1. hexagonal lanthanum(III) oxide, Al_La–V_O pair, charge -1, spin 1/2, on the O site with 4 La at a mean 2.39 Å, about Cs symmetry, nucleus: La with 7 O at 2.37 to 2.81 Å, 3.91 Å from the atom with the most spin: PBEsol on HSE06 geometries (remark: hardly checked against measurements for such a metal; the orbital term is left out, and may be large; the isotropic part lacks core polarization) isotropic part of the ¹³⁹La hyperfine tensor -2.76 MHz, anisotropic ¹³⁹La hyperfine coupling constant b (A∥ = a + 2b) 3.05 MHz
2. hafnium zirconate [#7], La_Zr–H_i pair, polar orthorhombic phase, Hf and Zr in alternate (001) planes, charge -1, spin 1/2, about C1 symmetry, nucleus: La with 8 O at 2.21 to 2.93 Å and 1 H at 2.94 Å, part of the defect, 4.03 Å from the atom with the most spin: DD-PBE0 on HSE06 geometries (remark: hardly checked against measurements for such a metal; this charge is never the stable one; the isotropic part lacks core polarization) isotropic part of the ¹³⁹La hyperfine tensor -1.60 MHz, anisotropic ¹³⁹La hyperfine coupling constant b (A∥ = a + 2b) 0.16 MHz
3. zircon-type hafnium(IV) silicate, La_Hf–H_i pair, charge +2, spin 1, about C1 symmetry, nucleus: La with 8 O at 2.33 to 2.47 Å and 1 H at 2.65 Å, part of the defect, 4.78 Å from the atom with the most spin: r2SCAN on HSE06 geometries (remark: the defect's images may have set the spin's place; the isotropic part lacks core polarization) isotropic part of the ¹³⁹La hyperfine tensor 25.8 MHz, anisotropic ¹³⁹La hyperfine coupling constant b (A∥ = a + 2b) -4.78 MHz
4. monoclinic hafnium dioxide [#14], La_Hf–W_Hf pair, charge -1, spin 1, about C1 symmetry, nucleus: La with 7 O at 2.24 to 2.45 Å, part of the defect, 3.36 Å from the atom with the most spin: DD-PBE0 on HSE06 geometries (remark: hardly checked against measurements for such a metal; the isotropic part lacks core polarization) isotropic part of the ¹³⁹La hyperfine tensor 4.87 MHz, anisotropic ¹³⁹La hyperfine coupling constant b (A∥ = a + 2b) 0.57 MHz